DFT results

r²SCAN with HSE06 band edges run on SiGe(100) covered by NbS (remark: this method failed its lab check) finished: electron injection barrier = 0.43 eV, hole injection barrier = 0.60 eV
r²SCAN+rVV10 run on orthorhombic RbO(011) with a tetragonal CoSn2(101) overlayer finished: minimum interfacial distance = 3.50 Å, interface dipole potential = 2.62 eV
HSE06+SOC run on MgSe1−xTex (x = 0.25)/ZnSe1−xTex (x = 0.3125) grown on InP(001) finished: CBO (ZnSe0.6875Te0.3125 relative to MgSe0.75Te0.25) = -0.401 eV, VBO (MgSe0.75Te0.25 relative to ZnSe0.6875Te0.3125) = -0.649 eV, computed bandgap of MgSe0.75Te0.25 = 2.836 eV, computed bandgap of ZnSe0.6875Te0.3125 = 1.786 eV
HSE06+SOC run on Si1−xGex (x = 0.5)/Si1−xGex (x = 0.25) grown on Si0.5Ge0.5(001) finished: CBO (Si0.75Ge0.25 relative to Si0.5Ge0.5) = -0.240 eV, VBO (Si0.5Ge0.5 relative to Si0.75Ge0.25) = 0.141 eV, computed bandgap of Si0.5Ge0.5 = 0.968 eV, computed bandgap of Si0.75Ge0.25 = 0.869 eV
r²SCAN run on film of a-Be0.7La0.3O1.15 on GaN (remark: a learned potential made the glass) finished: mass density of the insulator = 4.522 g/cm3, gate dielectric optical permittivity ε_opt = 3.423
r²SCAN+rVV10 run on rhombohedral MgPSe3(0001) with an orthorhombic CaAg(001) overlayer finished: minimum interfacial distance = 2.72 Å, interface dipole potential = -1.43 eV
r²SCAN run on Pt3Sn on InAlP2(001) finished: specific interface energy γi = 0.12 J m⁻²
r²SCAN+rVV10 run on Fm-3m Li2Se(111) on R-3m Bi2Se3(0001) finished: work of separation = 0.32 J m⁻², minimum interfacial distance = 2.69 Å, interface dipole potential = -0.38 eV
r²SCAN with HSE06 band edges run on GaP(100) covered by RuO2 (remark: this method failed a lab check: a barrier's change between two contacts on one III–V crystal; this method failed a lab check: a barrier's change between two nitrides or other such compounds on Si or Ge) finished: electron injection barrier = 1.43 eV, hole injection barrier = 0.80 eV
r²SCAN+rVV10 with HSE06 band edges run on orthorhombic Te2SO7(110)/orthorhombic Sn2S3(001) finished: VBO (Te2SO7 relative to Sn2S3) = -2.58 eV, CBO (Te2SO7 relative to Sn2S3) = 1.02 eV
r²SCAN+rVV10 with HSE06 band edges run on orthorhombic Ca2Si(001)/rhombohedral ScBO3(10-14) finished: VBO (Ca2Si relative to ScBO3) = 5.10 eV, CBO (Ca2Si relative to ScBO3) = -0.54 eV
r²SCAN+rVV10 with HSE06 band edges run on cubic BaNbO3(100) contact on trigonal CaZn2P2(0001) (remark: this method failed a lab check: a barrier's change between two metals on one substrate) finished: electron injection barrier = 0.43 eV, hole injection barrier = 1.07 eV